Calculated properties

We ran SevenNet-0 (machine-learned potential) on neutral Nb on the Li site (site 1 of 2) in ordered LiTa0.5Nb0.5O3 (R3) (40-atom supercell, elemental reference states) and found that its defect formation enthalpy ΔH_f is 2.2 eV. We ran MACE-MPA-0 (machine-learned potential) on a neutral Ge-on-Sn antisite (site 1 of 2) in Sn3GeO8 (Cmmm) (48-atom cell, from the pure elements) and found that its defect formation enthalpy ΔH_f is 0.5 eV. We ran DFT-LDA on neutral C on the Si site (site 4 of 4) in ordered Sn0.2Si0.8C (R3m) (30-atom supercell, elemental reference states) (remark: doubtful: it includes the strain energy of another functional's geometry) and found that its defect formation enthalpy ΔH_f is 4.4 eV. When a neutral O vacancy (site 2 of 5) in CaGe2O5 (P-1) (32-atom cell, from the pure elements) is calculated with DFT-LDA (remark: doubtful: it includes the strain energy of another functional's geometry), the defect formation enthalpy ΔH_f is 4.1 eV. When neutral La on the Y site in lanthanum yttrium oxide (R32) (40-atom supercell, elemental reference states) is calculated with r²SCAN+D3(BJ), the defect formation enthalpy ΔH_f is 0.5 eV. When neutral Cu in an interstitial position in boron antimonide (F-43m) (supercell of 32 atoms, under boron-rich conditions) is calculated with GGA-PBEsol, the defect formation enthalpy ΔH_f is 2.5 eV. When a neutral Cu interstitial in Ga2Al2GeO8 (C2/m) (26-atom cell, from the pure elements) is calculated with PBEsol+D3 (remark: doubtful: it includes the strain energy of another functional's geometry), the defect formation enthalpy ΔH_f is 2.6 eV. We ran r²SCAN+D3(BJ) on neutral Li in an interstitial position in ordered In0.5Ga0.5S (P-6m2) (32-atom supercell, elemental reference states) (remark: doubtful) and found that its defect formation enthalpy ΔH_f is -0.7 eV. When the neutral O vacancy (site 1 of 6) in ordered Hf0.75Zr0.25O2 (Pmm2) (24-atom supercell, elemental reference states) is calculated with GGA-PBEsol, the defect formation enthalpy ΔH_f is 6.1 eV. When neutral Li in an interstitial position in 1T-titanium diselenide (in-plane strain: -3.6% biaxial, plane: (0001), cell size: 27 atoms, μ_Ti at the Ti-rich limit) is calculated with rev-vdW-DF2 (remark: doubtful: it includes the strain energy of another functional's geometry), the defect formation enthalpy ΔH_f is -1.2 eV. We ran r2SCAN meta-GGA on neutral C on the Al site in vanadium aluminum carbide MAX phase (32-atom supercell, elemental reference states) and found that its defect formation enthalpy ΔH_f is 4.5 eV. We ran GGA-PBEsol on the neutral Zn vacancy (site 2 of 2) in Zn3SiGe2N6 (C2/m) (36-atom supercell, elemental reference states) (remark: doubtful) and found that its defect formation enthalpy ΔH_f is 2.0 eV.